Calculated properties

a single S adatom on Mo(110) by r2SCAN+rVV10 (remark: not checked against measurements) => adatom binding energy relative to the free atom (negative = bound) -6.488 eV
gas-phase reaction CH2CO → CH2 + CO by a collision-limit estimate on ωB97M(2)//PBE0-D3(BJ) with Lindemann falloff (remark: not checked against measurements; the products need a change of spin) => upper-limit log10 k (k in s⁻¹) at 300 °C with 100 Pa of N2 as bath gas -16.5
zinc-blende InSb (space group F-43m), interstitial Na by r2SCAN+rVV10 with HSE06 band edges (remark: a lower state may be missing; this method missed its lab check) => upper limit of the stable charge-state range 1 e, lower limit of the stable charge states 0.00 e
amorphous HfO2 with 6.7 OH per nm², reaction [C2H5O]* + Ru(EtCp)2 → EtCp* + [C2H5O]Ru(EtCp) (Ru(EtCp)2 = bis(ethylcyclopentadienyl)ruthenium) at a full inhibitor layer of ethanol (bound by EtOH + OH* → C2H5O* + H2O; 5.9 per nm²), less one molecule per cell,, 1.19 nm² cell by rev-vdW-DF2//r2SCAN+rVV10 (remark: not checked against measurements; from a constrained structure, not a true saddle; one patch of a glass that a learned potential made) => energy of the transition state with respect to the separated reactants 4.75 eV, E_TS − E_IS, with the adsorbed state as initial state (IS) 5.54 eV
rhombohedral InSe, arsenic in an interstitial position by r2SCAN+rVV10 with HSE06 band edges (remark: a lower state may be missing; such peaks were too low in GaN) => E_em (radiative h⁺ capture, initial charge -1) 0.52 eV
SiF(CH3)3 on Ir(111) by RPBE//rev-vdW-DF2 (remark: the same calculation in rev-vdW-DF2 missed its lab check) => adsorption energy (negative values indicate binding) 0.32 eV, formation energy (gas-phase reference states: CH4, SiH4, HF, H2) 0.06 eV
hydroxylated MgO(111), with 13.1 bridging OH per nm², band of the bend of OH bonded to three Mg (6 modes per cell) at the reacting site after the step O-H* + MoO2Cl2 → O-MoO2Cl* + HCl, cell area 0.9 nm² by rev-vdW-DF2 (remark: not checked against measurements; the product may have lower forms; less sure, as it couples to atoms that were held) => infrared band strength per cell for out-of-plane polarisation 5.2 km/mol
α-AlF3(01-12) at its sixfold site, ligand transfer F* + Zn(CH3)2 → CH3* + ZnF(CH3), which hands CH3 to a top Al atom (originally bonded to 6 F), 1.92 nm² cell by r2SCAN+rVV10 => new C–Al bond length in the product 1.95 Å
BF2 + H⁻ channel of DEA to gaseous BHF2 by CCSD(T)//ωB97X-D3(BJ) (remark: not checked against measurements) => E_th (thermochemical, 0 K) 3.92 eV
reaction Ru(acac)(CO)* → Ru(acac)* + CO* on Ru/Si-terminated CsCl-type RuSi(110), acac: acetylacetonate by optB88-vdW//rev-vdW-DF2 (remark: this method puts whole depositions too far uphill) => ΔE_r (each adsorbed species calculated separately) 0.45 eV
fully strained (unrelaxed in-plane) epitaxial Ti layer on Au(111) by r2SCAN+rVV10 => epitaxial strain vs. relaxed hcp (0001) of the film material (tension > 0) -1.0 %
scandium-doped wurtzite AlN (8.33% of cation sites), (0001) film, +2% epitaxial strain, one Al44Sc4N48 SQS supercell by HSE06 on r2SCAN+rVV10 geometries (remark: this method missed its lab check) => calculated energy gap (counting any defect levels) 5.06 eV
beta-Si3N4, nitrogen-on-silicon antisite defect, total spin moment of 0 μB in the -1 charge state and 1 μB in the -2 charge state by DD-r2SCAN => ΔQ (-1/-2) 1.24 amu^½ Å, largest atomic displacement between the -1 and -2 charge states 0.24 Å
AlN(0001), with NH2 on three in four of the top Al atoms and NH3 on the rest, reaction Ru(tmm)(CO)3 → Ru(tmm)(CO)2* + CO (Ru(tmm)(CO)3 = tricarbonyl(trimethylenemethane)ruthenium), 1.00 nm² cell, gas at 10 Pa by transition-state theory on optB88-vdW//r2SCAN+rVV10 (remark: r2SCAN+rVV10 missed its lab check on sticking probabilities; the polar slab has an unscreened field; the saddle may be that of another motion) => Arrhenius activation energy E_a with the adsorbed state as initial state, T = 250 °C 1.63 eV, log10(k/s⁻¹) from the adsorbed state at 250 °C -2.4, log10 of the backward rate constant (s⁻¹) at 250 °C 5.7, log10 of the reaction probability per impingement at T = 250 °C -14.4
Rh_2/H:Ge(100)-(2×1), each dimer atom singly H-capped, lowest-energy isomer located, incl. any surface reaction by rev-vdW-DF2 (remark: the same calculation in r2SCAN+rVV10 missed its lab check; may include a change of the surface itself; it reacts with the surface, and a lower structure may well be missing) => E_b = [n E_adatom/slab − E_cluster/slab − (n − 1) E_slab]/n 0.45 eV, formation energy per atom relative to the bulk metal 1.05 eV, mean adsorption energy per atom relative to free atoms (positive = exothermic) 5.06 eV
cristobalite-like GeSe2 (space group I-42d, tetragonal), tin dopant on a selenium site by r2SCAN+rVV10 with HSE06 band edges (remark: a further charge may be stable) => upper limit of the stable charge-state range 2 e, lower limit of the stable charge states -2 e
cubic BAs, missing boron atom, total spin moment of 1 μB in the -2 charge state and 0 μB in the -3 charge state by DFT (r2SCAN) => ΔQ (-2/-3) 1.20 amu^½ Å, largest atomic displacement between the -2 and -3 charge states 0.05 Å
H-passivated 4H-SiC(000-1) with one H per top-layer C atom, band of the bend of CH bonded to three Si (mixed with the antisymmetric Si-C stretch of CH bonded to three Si; 11 modes per cell), cell area 1.0 nm² by r2SCAN+rVV10 => ω_harm (lowest mode of the band) 879 cm-1, position of the band's highest-lying mode in the harmonic approximation 909 cm-1
Heusler ScCu2In by TASK (remark: not checked against measurements) => A_FS (sum of spin-up and spin-down) 22.5 Å⁻², Fermi velocity averaged over the Fermi surface 7.29 ×10⁵ m/s, density of states at the Fermi level 0.351 states/(eV atom)
cleavage of the Si–O bond by HCl in water for the Si(OH)2F-OSiH3 cluster model of SiO2, 3 further explicit waters, etchant at 1 mol/L, its parts already together, a second alternative to the lowest path found, associative path by PBE0-D3(BJ)/SMD//B3LYP-D4 (remark: this method missed its lab check) => overall free-energy barrier ΔG‡ (25 °C, largest climb from the reactants or any earlier minimum) 91.8 kJ/mol
hydroxylated m-ZrO2(-111) with 4.5 bridging OH/nm², HfCl4 adsorbed on a full inhibitor layer of trimethoxy(propyl)silane (bound by Si(nPr)(OMe)3 + H* → SiC5H13O2* + CH4O; 2.3 per nm²), less one molecule per cell,, 1.33 nm² supercell by transition-state theory on r2SCAN+rVV10 (remark: not checked against measurements; with estimated vibrations) => Arrhenius activation energy of molecular desorption at 250 °C 3.09 eV, log10 of the attempt frequency for molecular desorption in s⁻¹ at 250 °C 17.3, log10(k_des/s⁻¹) for molecular desorption at 150 °C -19.6, log10(k_des/s⁻¹) for molecular desorption at 250 °C -12.5, log10(k_des/s⁻¹) for molecular desorption at 350 °C -7.7
bare W(110) surface, tetrakis(dimethylamido)hafnium adsorbed on a full inhibitor layer of benzenethiol (bound by PhSH → C6H5* + S* + ½ H2; 2.0 per nm²), less one molecule per cell,, 1.48 nm² supercell by transition-state theory on optB88-vdW//r2SCAN+rVV10 (remark: not checked against measurements; with estimated vibrations) => Arrhenius activation energy of molecular desorption at 250 °C 1.50 eV, log10(k_des/s⁻¹) for molecular desorption at 150 °C 5.8, log10(k_des/s⁻¹) for molecular desorption at 250 °C 9.3, log10(k_des/s⁻¹) for molecular desorption at 350 °C 11.6
aluminum and niobium co-doped HfO2, monoclinic P21/c polymorph, 12.5% and 12.5% of cation sites respectively, stress-free, Hf24Al4Nb4O64 SQS supercell, one configuration by HSE06 on r2SCAN+rVV10 geometries (remark: not checked against measurements) => relative energy (polar Pca2_1 phase = 0) -67.5 meV per formula unit
aqueous species Ir(OH)(H2O)5²⁺, octahedral, spin multiplicity 1 by B3LYP-D4/C-PCM with 12 explicit outer waters => mean iridium–oxygen distance for coordinated OH⁻ 2.040 Å, average Ir–OH₂ bond length 2.078 Å, mean count of donated hydrogen bonds to outer-sphere water 10.3, ⟨n_HB⟩ accepted from outer-shell waters 5